Simulation summary

According to transition-state theory on HSE06-D3(BJ)//r²SCAN+rVV10, the reaction SiH3* + H* → SiH2* + H2(g) (elimination from an adsorbed fragment; the group's H leaves with the other site's H, and its Si atom bonds to that site) at an atom of a step's edge and a top atom bonded to it (Si-SiH3 and C-H) on otherwise hydrogen-terminated 4H-SiC(000-1) surface with steps one bilayer high (2.62 nm² slab cell) (remark: not checked against measurements) has a log10 of the rate constant of crossing the barrier in s⁻¹ (1100 °C) of -0.7, a log10 of the rate constant of crossing the barrier in s⁻¹ (1350 °C) of 1.4 and a log10 of the rate constant of crossing the barrier in s⁻¹ (1600 °C) of 3.0.
According to HSE06 (partly with r²SCAN force constants) + T-matrix and Boltzmann transport, Sb<sub>Al</sub> in wurtzite aluminum nitride (P6<sub>3</sub>mc, #186) (defect conc. 1E20/cm³, charge 0) (remark: the same calculation in r2SCAN missed its lab check) has a mean phonon-defect scattering rate from the force-constant change alone (2 THz) of 3.2 ns⁻¹, a mean phonon-defect scattering rate from the force-constant change alone (3 THz) of 36 ns⁻¹, a mean phonon-defect scattering rate from the force-constant change alone (4 THz) of 300 ns⁻¹, a mean phonon-defect scattering rate from the force-constant change alone (6 THz) of 99 ns⁻¹, a mean phonon-defect scattering rate from the force-constant change alone (8 THz) of 100 ns⁻¹ and a mean phonon-defect scattering rate from the force-constant change alone (12 THz) of 83 ns⁻¹.
According to rev-vdW-DF2, AlCl₂ on Al/Sc-terminated Al₃Sc(111) (remark: this method missed its lab check) has a formation energy (against Al(s), HCl(g) and H2(g)) of -3.29 eV.
According to rev-vdW-DF2, the Cl_S defect in freestanding single-layer 2H-WS<sub>2</sub> at +2% biaxial strain (remark: depends on the cell's size; a carrier spreads over the cell; not checked against measurements) has a formation energy when neutral (from Cl2 gas and α-S) of 1.45 eV.
At the rev-vdW-DF2 level, Al(dmap)(CH3)2 adsorbed on Ni(111) (dmap: 1-dimethylamino-2-propoxide) shows a zero-point energy change on adsorption of 0 eV, a net Bader charge on the adsorbate of 0.03 e, a work function change on adsorption (one adsorbate per 1.32 nm²) of -1.54 eV and a highest harmonic wavenumber of the adsorbate of 3043 cm-1.
According to rev-vdW-DF2//r²SCAN+rVV10, NO on Si(100)-(2×1) with each dimer atom capped by a single Cl (intact molecule, surface coverage 0.85 nm^-2) (remark: not checked against measurements; the gap nearly closes, so it's sensitive to the cell and method; at best metastable, as a reacted form is lower in r2SCAN+rVV10) has an adsorption energy (negative if bound) of -0.11 eV.
According to r²SCAN ΔSCF on r²SCAN+rVV10 geometries, a surface Al atom (bonded to 3 O, and to N of the adsorbate; 0.4 Å above the adsorbate-free surface's top heavy atom) beside intact adsorbed SiMe3(NHSiMe3) on bare, unpassivated (0001) surface of the α polymorph of Al<sub>2</sub>O<sub>3</sub> (0.73 nm⁻² coverage) (remark: its lab check passed, but had no case like this) has a core-level Al 2p3/2 binding-energy shift (relative to the substrate's own line) of -0.31 eV, an initial-state part of the Al 2p3/2 shift (relative to the substrate's own line) of -0.52 eV and a final-state (screening) part of the Al 2p3/2 shift (relative to the substrate's own line) of 0.21 eV.
According to ωB97X-D3(BJ), gaseous YI2 (name: yttrium diiodide) has a Hirshfeld charge on the Y atom of 0.49 e, a Hirshfeld charge on each I atom of -0.24 e, a Hirshfeld spin population on the Y atom of 0.93 and a Hirshfeld spin population on each I atom of 0.03.
At the HSE06 on r²SCAN geometries level, an O atom (bonded to 2 In and 1 Ga; 3.17 Å from the defect) at interstitial H (charge -1; as H on metal; nearest metals Zn at 1.7 Å, In at 1.9 Å, Zn at 2.3 Å, Zn at 2.9 Å and Ga at 3.1 Å) in amorphous 1:1:2 indium-gallium-zinc oxide (remark: such values missed their lab check; a learned potential made the glass; usually not the lowest form at this charge; includes a lasting rearrangement of the glass) shows a quadrupole coupling C_Q of ¹⁷O of 4.28 MHz.
At the r²SCAN level, the 12 Ga atoms in amorphous 3:1:2 indium-gallium-zinc oxide (quenched structure 5, no defects) (remark: not checked against measurements; a learned potential made the glass) shows a standard deviation over atoms of the initial-state Ga 1s shift of 0.22 eV, a lowest initial-state Ga 1s binding-energy shift (relative to their mean) of -0.30 eV and a highest initial-state Ga 1s binding-energy shift (relative to their mean) of 0.51 eV.
According to ωB97X-D3(BJ), gaseous Ru(acac)(CO)2 (name: (acetylacetonato)dicarbonylruthenium) has a Ru-O distance (center to ligand) of 2.062 Å, a Ru-C distance (center to ligand) of 1.874 Å, a C-Ru-C angle of 91 degrees, a smallest C-Ru-O angle of 91 degrees, a largest C-Ru-O angle of 179 degrees and a O-Ru-O angle of 88 degrees.
According to HSE06 (partly with r²SCAN force constants) + T-matrix and Boltzmann transport, Hg<sub>Ga</sub> in wurtzite gallium nitride (q = -1, defect density 1×10²⁰ cm⁻³, without phonon-carrier scattering, orientational average) (remark: the same calculation in r2SCAN missed its lab check on dopants that give free carriers; the defect's scattering is probably a little low; from a small supercell, whose images affect the defect strongly) has a lattice thermal conductivity at 200 K of 125 W/(m K), a lattice thermal conductivity at 400 K of 76.9 W/(m K) and a lattice thermal conductivity at 600 K of 57.2 W/(m K).
According to r²SCAN+rVV10, Hf<sub>0.5</sub>Zr<sub>0.5</sub>O<sub>2</sub> in the tetragonal P42/nmc structure with Zn replacing 3.12% of the cations, charge-balanced by vacancies on 1.56% of the O sites (Zr<sub>16</sub>Hf<sub>15</sub>ZnO<sub>63</sub> SQS supercell, one configuration, matched to the polar phase's (111) plane at 0% biaxial strain, own lowest-energy orientation) has a mean Born effective charge of Zn of 2.31 e, a mean Born effective charge of Hf of 5.27 e, a mean Born effective charge of Zr of 5.37 e and a mean Born effective charge of O of -2.65 e.
At the r²SCAN on r²SCAN+rVV10 geometries level, a surface O atom (bonded to Si, and to C of the adsorbate; 1.8 Å below the adsorbate-free surface's top heavy atom) beside reacted CF2 (inserted into a surface Si-O bond) on surface of dried amorphous SiO<sub>2</sub>, with exposed Si atoms under strain and 1.4 free OH per square nanometre (0.69 nm⁻² coverage) (remark: one small patch, and a learned potential made the glass; the surface is metastable, as it has a lower form; other products may be lower) shows a Bader charge of O (ground state) of -1.41 e and a Bader charge of O (with the core hole, counting its charge) of -0.80 e.
According to r²SCAN+rVV10, a surface O atom (bonded to 2 Zn, and to Ti of the adsorbate; 0.3 Å below the adsorbate-free surface's top heavy atom) beside intact adsorbed TiCl4 on amorphous InGaZnO<sub>4</sub> with 6.9 OH groups/nm² (0.86 nm⁻² coverage) (remark: one small patch, and a learned potential made the glass; the surface is metastable, as it has a lower form; a bond of the surface opens) has a shortest bond length O-Zn of 1.98 Å, a longest bond length O-Zn of 2.24 Å and a bond length O-Ti (to the adsorbate) of 1.69 Å.
According to transition-state theory on r²SCAN+rVV10, an isolated Ru adatom at the A step of stepped Ag(111) (square microfacet) (remark: this method missed its lab check on barriers; the adatom is metastable, as it's lower once it enters or rearranges the surface; only a scale, as the barrier is under 3 kT) has a rate per path of hopping on the terrace (25 °C) of 2.4e+11 s⁻¹, a rate per path of hopping on the terrace (100 °C) of 3.2e+11 s⁻¹, a rate per path of hopping on the terrace (250 °C) of 4.5e+11 s⁻¹ and a rate per path of hopping on the terrace (400 °C) of 5.4e+11 s⁻¹.
According to RPBE on rescaled r²SCAN geometries, a freestanding (111) thin film (t = 3.1 nm) of copper (Fm-3m, #225) (thickness: 15 atomic layers, adsorbate: N (ordered, top side only), coverage: 9 atoms/nm²) (remark: this method missed its lab check on elements' work functions) has a work function (mean of the top and bottom faces) of 5.47 eV.
According to PBEsol + Boltzmann transport with a constant mean free path, Cd1 Li2 Pb1 (Fm-3m, #225) (r2SCAN-relaxed structure) (remark: not checked against measurements) has a transverse orbital magnetoresistance Δρ/ρ (averaged over three axes, with field times mean free path at 100 T nm) of 1.2 %, a transverse orbital magnetoresistance Δρ/ρ (averaged over three axes, with field times mean free path at 1000 T nm) of 39 %, a longitudinal orbital magnetoresistance Δρ/ρ (averaged over three axes, with field times mean free path at 100 T nm) of 0.84 % and a longitudinal orbital magnetoresistance Δρ/ρ (averaged over three axes, with field times mean free path at 1000 T nm) of 19 %.
According to r²SCAN+rVV10, wurtzite GaN with Sc on 16.7% of the cation sites (stress-free, one quasi-random Ga40Sc8N48 cell) has a mean Born effective charge of Ga (perpendicular to c) of 2.67 e, a mean Born effective charge of Ga (along c) of 2.78 e, a mean Born effective charge of Sc (perpendicular to c) of 3.01 e, a mean Born effective charge of Sc (along c) of 3.28 e, a mean Born effective charge of N (perpendicular to c) of -2.72 e and a mean Born effective charge of N (along c) of -2.86 e.
At the a collision-limit estimate on ωB97M-V//PBE0-D3(BJ) level, the gas-phase reaction AlMe2(NHEt) → AlMe2 + NHEt (remark: not checked against measurements) shows a log10 of an upper bound on the high-pressure rate constant in s⁻¹ (200 °C) of -28.8, a log10 of an upper bound on the high-pressure rate constant in s⁻¹ (300 °C) of -20.5 and a log10 of an upper bound on the high-pressure rate constant in s⁻¹ (400 °C) of -14.6.
At the transition-state theory on optB88-vdW//r²SCAN+rVV10 level, ethanethiol adsorbed on a-Si<sub>3</sub>N<sub>4</sub> with 4.3 NH<sub>2</sub>/nm² and 4.3 NH/nm² (lateral cell area: 1.16 nm²) (remark: not checked against measurements; one patch of a glass that a learned potential made; the slab has a lower form) shows a Arrhenius activation energy of molecular desorption (250 °C) of 0.64 eV, a log10 of the rate constant of molecular desorption in s⁻¹ (150 °C) of 8.9, a log10 of the rate constant of molecular desorption in s⁻¹ (250 °C) of 10.3, a log10 of the rate constant of molecular desorption in s⁻¹ (350 °C) of 11.3 and a log10 of the rate constant of molecular desorption in s⁻¹ (450 °C) of 12.0.
According to PBE0-D3(BJ)//ωB97X-D3(BJ), the gas-phase ion-pair formation e⁻ + AsBr3 → AsBr2⁺ + Br⁻ + e⁻ (remark: not checked against measurements) has a thermochemical threshold energy at 0 K of 7.72 eV.
According to ωB97M-V/C-PCM//B3LYP-D4 with no outer waters, [Mn(NH<sub>3</sub>)<sub>5</sub>(H<sub>2</sub>O)]²⁺ + NH<sub>3</sub> ⇌ [Mn(NH<sub>3</sub>)<sub>6</sub>]²⁺ + H<sub>2</sub>O in water (remark: the same calculation in ωB97M-V/SMD missed its lab check) has a log10 of the binding constant at 25 °C of 0.6.
At the HSE06 level, V_O with added N near the a-Al<sub>2</sub>O<sub>3</sub>/a-InGaZnO<sub>4</sub> interface (a-Al<sub>2</sub>O<sub>3</sub> side of interface 2, d = 1.4 Å) (remark: one site in one model; not checked against measurements) shows a binding energy (positive if bound) relative to a free N atom (charge +1 before and after) of 4.26 eV and a binding energy (positive if bound) relative to a free N atom (charge 0 before and after) of 6.05 eV.
At the ωB97M-V//ωB97X-D3(BJ) level, dissociative electron attachment to gas-phase InOI yielding I⁻ and InO (remark: not checked against measurements) shows a thermochemical threshold energy at 0 K of -0.94 eV.
At the r²SCAN + T-matrix and Boltzmann transport level, Ni<sub>Mg</sub> in B1 magnesium oxide (neutral defect with 2 unpaired electrons, concentration 1 × 10²⁰ cm⁻³) (remark: this method missed its lab check; leaves out scattering by the defect's spin or reorientation) shows a reduction of the lattice thermal conductivity at 300 K of 15 % and an added thermal resistivity at 300 K of 3.2 m K/kW.
At the RPBE//r²SCAN+rVV10 level, the (2×1)-reconstructed Si<sub>0.5</sub>Ge<sub>0.5</sub>(100) surface with every dimer atom capped by a single H, after adsorbing 3.3 × 10¹⁴ O atoms/cm² (lateral cell area of 1.23 nm²) (remark: a rebuilt layer, which a real surface needn't reach; one random arrangement of the alloy; r2SCAN+rVV10 missed its lab check on level shifts) shows a shift of the vacuum level from the unmodified surface (against the potential deep in the slab) of 0.05 eV.
At the r²SCAN level, cleavage through a sheet of interstitial H in the (110) plane of GaAs (F-43m) (8.8 H per nm² or 2 per primitive cell of the plane, neutral cell, cut between atomic planes 2.00 Å apart, with Ga and As outermost on both sides) (remark: not checked against measurements; the guests' form in the crystal is probably only metastable) shows a change in the relaxed work of separation per H atom (its segregation energy from the crystal to the new surface, negative if it embrittles) of -0.67 eV, a relative change in the relaxed work of separation (from the pure crystal's) of -65.9 % and a relaxed work of separation (both faces together) of 0.486 J/m².
According to r²SCAN on r²SCAN+rVV10 geometries, reacted NH2 (turned into NH3 (with H from the slab, on Ru)) on 1 ML H(fcc)/Ru(0001) (0.99 nm⁻² coverage) (remark: other products may be lower) has a work function with the adsorbate of 4.10 eV.
According to r²SCAN+rVV10, Mg on Zn's site in ZnTe (F-43m) has a Bader charge of the Mg atom (defect charge 0) of 1.60 e.
According to ωB97M-V//ωB97X-D3(BJ), gaseous CoCl2(OH) (name: dichloro(hydroxo)cobalt) has a ground-state spin multiplicity of 5.
At the PBEsol level, Ge-substituted Pca2₁ Hf<sub>0.5</sub>Zr<sub>0.5</sub>O<sub>2</sub>, 6.25% of cation sites ((111) film, 0% biaxial strain, Hf<sub>15</sub>Zr<sub>15</sub>Ge<sub>2</sub>O<sub>64</sub> SQS cell, homogeneous polarization switching with polar and spacer layers interchanged) (remark: not checked against measurements; another path to the same state is lower) shows a switching barrier of 50.7 meV per formula unit.